crystal, space group, system, functional, result
Ti2PtPdGa2 intermetallic, "P-6m2, No. 187", at 4 GPa, HSE06, density of states within about 0.2 eV of the Fermi level 0.399 states/eV per atom
Mn3 S2 Te2 Zn1, "R3m, No. 160", cell parameters taken from Cd3ZnS2Te2, N12, density of states within about 0.2 eV of the Fermi level 0.466 states/eV per atom; spin polarisation near the Fermi level -71.31 %; largest spin moment on one atom 4.345 μB
Cu2 S1 Te2, "C2/m, No. 12", +1.5% (001) biaxial strain, vdW-DF-cx, "density of states within about 0.2 eV of the Fermi level 0.462 states/eV per atom; energy relative to the unstrained cell 1.155 meV/atom; mean in-plane stress, positive in tension 0.368 GPa"
S2 Se2 Ti1 W1, "P-3m1, No. 164", at 6 GPa, rev-vdW-DF2, density of states within about 0.2 eV of the Fermi level 0.324 states/eV per atom
SrMgCu2Zn2 intermetallic, "P-3m1, No. 164", cell parameters taken from SrMgAu2Zn2, LDA, density of states within about 0.2 eV of the Fermi level 0.435 states/eV per atom
CaRh2AlSi, I4mm, at 5 GPa, r2SCAN, density of states within about 0.2 eV of the Fermi level 0.403 states/eV per atom
As1 In4 N2 P1, "P3m1, No. 156", -, rev-vdW-DF2, density of states within about 0.2 eV of the Fermi level 0.110 states/eV per atom
iridium germanide (IrGe), "P4/nmm, No. 129", cell parameters taken from NiGe, BLYP, density of states within about 0.2 eV of the Fermi level 0.760 states/eV per atom; mean Fermi velocity 4.144 10⁵ m/s
molybdenum ruthenium silicide (MoRu3Si2), "P4/mmm, No. 123", -, rev-vdW-DF2, density of states within about 0.2 eV of the Fermi level 0.396 states/eV per atom
hafnium zirconium nitride (Hf2Zr2N3), "I4/mmm, No. 139", cell parameters taken from Hf2Nb2N3, optB86b-vdW, density of states within about 0.2 eV of the Fermi level 0.486 states/eV per atom
Hf2PdGa, Fm-3m, -, vdW-DF3-opt2, density of states within about 0.2 eV of the Fermi level 1.236 states/eV per atom
Al1 As1 Ga2 Sb2, "I-4m2, No. 119", uniaxial [110] strain of -1%, PBEsol, "density of states within about 0.2 eV of the Fermi level 0.366 states/eV per atom; energy relative to the unstrained cell 0.767 meV/atom; uniaxial stress, positive in tension -1.126 GPa"